Calculated properties

A (011) slab of Sc$_6$Pd$_5$Ge (space group Immm, No. 71) (terminated by half a layer of Ge over Sc) was studied in r2SCAN, where its perpendicular relaxation of the outermost germanium atoms away from the slab's central plane equals -0.29 Å.

Within r²SCAN+rVV10, the (100) surface of MgZnSe2 (space group Pmn21) (ending in MgZnSe2 over MgZnSe2) is found to have a perpendicular relaxation of the outermost magnesium atoms away from the slab's central plane of -0.35 Å and a perpendicular relaxation of the outermost zinc atoms away from the slab's central plane of -0.52 Å.